Relaxed structures from a DFT study of Sc on Si's site next to interstitial C in SiC (P63mc); 4H polytype, on the Si site with 4 C at 1.88 to 1.89 Å and the C site with 4 Si at 1.89 Å

They can include metastable forms, forms that only their symmetry keeps from distorting, and reference structures, such as a clean host or a free molecule. Many lattices were held, and may come from another functional. Learned potentials proposed many of the starting structures, and made any amorphous part.

A supercell with the defect (81 C, 1 Sc and 79 Si atoms, charge +1), relaxed in r2SCAN:
161
Lattice="-6.1558 10.6622 0 7.6948 -2.6655 -10.0772 -12.3116 -5.3311 0" pbc="T T T"
Si -6.156 -5.328 -10.075
Si 4.619 -2.65 -10.069
Si -9.212 0 -10.076
Si -6.148 -0.002 -10.074
Si 3.083 0.004 -10.076
Si -1.559 2.649 -10.061
Si -7.685 2.669 -10.074
Si 1.554 2.66 -10.07
Si -3.1 5.32 -10.06
Si -1.541 -2.664 -10.022
C -3.09 -5.36 -8.202
C -6.159 -5.332 -8.187
C -7.707 -2.661 -8.194
C -4.653 -2.661 -8.204
C 1.574 -2.655 -8.21
C 4.63 -2.664 -8.193
C -9.228 0.007 -8.195
C -6.157 0 -8.187
C -3.102 0.017 -8.207
C 0.026 0.028 -8.209
C 3.081 0.004 -8.19
C -10.768 2.655 -8.198
C -7.692 2.666 -8.189
C -4.622 2.662 -8.193
C -1.544 2.663 -8.182
C 1.544 2.678 -8.194
C -6.151 5.303 -8.207
C -3.08 5.328 -8.182
C 0.005 5.33 -8.221
C -1.539 -2.664 -8.056
Si -4.632 -6.241 -7.554
Si -6.187 -3.556 -7.553
Si -3.191 -3.617 -7.567
Si 0.111 -3.613 -7.58
Si -7.696 -0.888 -7.557
Si -4.625 -0.89 -7.557
Si 1.545 -0.883 -7.561
Si 4.616 -0.888 -7.557
Si -1.536 -0.76 -7.579
Si -9.228 1.779 -7.558
Si -6.157 1.775 -7.554
Si 0.011 1.802 -7.554
Si 3.073 1.782 -7.557
Si -7.697 4.438 -7.557
Si -1.536 4.443 -7.563
Si 1.546 4.454 -7.566
Si -3.052 7.108 -7.555
Si 0.008 7.101 -7.568
Si -3.092 1.786 -7.549
Si -4.615 4.426 -7.549
C -7.701 -6.225 -5.666
C -3.336 -3.701 -5.701
C -6.229 -3.556 -5.663
C -9.256 -3.549 -5.664
Sc -1.534 -2.66 -5.678
C -10.761 -0.865 -5.671
C -7.701 -0.887 -5.661
C -4.62 -0.895 -5.661
C 1.537 -0.887 -5.665
C -1.53 -0.587 -5.729
C -12.299 1.755 -5.676
C -9.226 1.78 -5.664
C -6.159 1.775 -5.66
C -3.103 1.808 -5.659
C 0.031 1.84 -5.666
C -10.811 4.381 -5.664
C -7.699 4.447 -5.662
C -4.601 4.408 -5.659
C -1.533 4.443 -5.669
C -5.893 6.968 -5.729
C -3.01 7.108 -5.669
Si 0.028 0.075 -5.054
Si -4.54 7.986 -5.055
Si -6.17 -5.339 -5.048
Si -7.734 -2.662 -5.038
Si -4.696 -2.684 -5.049
Si -10.762 -2.627 -5.041
Si -9.229 0.012 -5.038
Si -6.163 0 -5.038
Si -3.093 0.043 -5.049
Si 3.079 0.004 -5.045
Si -10.779 2.63 -5.041
Si -13.813 2.661 -5.048
Si -7.693 2.664 -5.039
Si -4.62 2.664 -5.039
Si -1.541 2.671 -5.047
Si -9.289 5.273 -5.049
Si -6.125 5.299 -5.049
Si -3.07 5.329 -5.049
Si 0.002 5.325 -5.042
C -0.974 -2.341 -3.543
C -9.221 -5.323 -3.153
C -4.72 -2.681 -3.154
C 0.059 0.106 -3.155
C -13.808 2.658 -3.16
C -4.616 2.665 -3.151
C -1.545 2.661 -3.154
C -9.297 5.247 -3.155
C -12.323 5.32 -3.156
C -6.162 5.334 -3.151
C -3.08 5.329 -3.156
C -4.493 7.995 -3.157
C -7.732 -2.661 -3.144
C -10.761 -2.622 -3.148
C -12.316 -0.009 -3.149
C -9.232 0.01 -3.144
C -6.164 0.002 -3.142
C -3.081 -0.009 -3.15
C -10.781 2.628 -3.147
C -7.693 2.662 -3.143
C -8.127 7.747 -3.025
Si -10.723 -4.374 -2.515
Si -7.693 -4.44 -2.523
Si -12.319 -1.778 -2.519
Si -9.24 -1.75 -2.501
Si -6.22 -1.774 -2.513
Si -3.309 -1.722 -2.463
Si -13.848 0.885 -2.524
Si -10.777 0.867 -2.505
Si -7.701 0.889 -2.507
Si -4.626 0.901 -2.517
Si -1.531 0.895 -2.511
Si -12.296 3.544 -2.521
Si -9.259 3.494 -2.513
Si -6.146 3.54 -2.517
Si -15.303 3.562 -2.516
Si -3.076 3.554 -2.522
Si -7.761 5.99 -2.465
Si -10.806 6.198 -2.513
Si -4.604 6.223 -2.513
Si -5.842 9.065 -2.5
C -6.13 8.897 -0.659
C -10.758 -4.435 -0.628
C -12.314 -1.78 -0.625
C -9.235 -1.765 -0.596
C -6.165 -1.776 -0.621
C -13.854 0.891 -0.632
C -10.771 0.878 -0.598
C -7.7 0.887 -0.599
C -4.612 0.894 -0.629
C -1.535 0.887 -0.623
C -9.238 3.543 -0.622
C -15.371 3.559 -0.625
C -12.31 3.553 -0.631
C -6.148 3.556 -0.629
C -3.076 3.556 -0.626
C -13.847 6.218 -0.632
C -10.777 6.216 -0.621
C -7.702 6.195 -0.616
C -4.616 6.224 -0.626
C -9.256 8.889 -0.614
Si -12.302 -5.316 0
Si -10.776 -2.667 -0.001
Si -7.698 -2.675 -0.004
Si -12.326 -0.002 -0.006
Si -6.147 0.005 -0.006
Si -10.784 2.664 -0.004
Si -7.686 2.672 -0.006
Si -12.318 5.326 0.001
Si -3.077 5.332 -0.002
Si -7.69 7.998 -0.035
